DFT results

ωB97M-V//r2SCAN+rVV10 with a CCSD(T) cluster correction run on amorphous SiO2 with 4.1 OH per nm², reaction O-H* + O-AlEt2* → (O)2AlEt* + C2H6 (later ligand exchange; following O-H* + AlEt3 → O-AlEt2* + C2H6; the grafted Al is bonded to one O and one OH of the surface), 1.45 nm² cell (remark: not checked against measurements; one patch of a glass that a learned potential made) finished: E_rxn to fully separated products = -0.71 eV, reaction energy, final state = products on the surface before desorption = -1.20 eV, energy needed to release the adsorbed product into the gas phase = 0.49 eV
r2SCAN+rVV10//rev-vdW-DF2 run on elementary step C2H6_ads → 2 CH3_ads at the Si-terminated tetragonal MoSi2(112) surface (remark: not checked against measurements) finished: energy of reaction with all species adsorbed separately = -1.47 eV
rev-vdW-DF2//r2SCAN+rVV10 run on otherwise clean Si(001)-2×1 under +3.0% in-plane strain, reaction Cl* + H* → HCl(g) (recombinative desorption) at the two atoms of one dimer (Si-Cl and Si-H), A = 2.51 nm² per surface cell (remark: not checked against measurements; a bare dimer is flat rather than buckled in some state; on this stretched face a flat dimer may be lower) finished: E_rxn to fully separated products = 2.79 eV
rev-vdW-DF2 run on the reaction CH3O* → CH3* + O* on Al-terminated γ-TiAl(110) (remark: not checked against measurements) finished: energy of reaction with all species adsorbed separately = -1.26 eV
rev-vdW-DF2 run on the reaction CHCCHC* → 2 CHC* on Ru(10-11) (remark: not checked against measurements) finished: energy of reaction with all species adsorbed separately = -0.27 eV
RPBE//rev-vdW-DF2 run on dissociation of adsorbed MoBr into adsorbed Mo and Br on Si-terminated Mo3Si(110) (remark: this method puts whole depositions too far uphill) finished: energy of reaction with all species adsorbed separately = 1.00 eV
rev-vdW-DF2 on r2SCAN+rVV10 geometries run on amorphous-phase HfO2, reaction Hf-O + H2O → Hf-OH + H-O of one molecule with one Hf-O bond, at one 1.92 Å bond selected for low transition-state and product energies, attacked Hf coordinated by 7 O, leaving O by 2 Hf, Hf–O–Hf angle 113° (remark: the same calculation in r2SCAN+rVV10 missed its lab check on reaction energies; a learned potential made the glass; other bonds change too; the search is unsure in glasses with a metal; the attacked bond doesn't fully break) finished: energy of the product minus that of the free molecule plus the empty glass = -1.09 eV
RPBE//rev-vdW-DF2 run on *CH3CHCHC → *CH2CHCHC + *H over Ni(111) (remark: not checked against measurements) finished: energy of reaction with all species adsorbed separately = -0.06 eV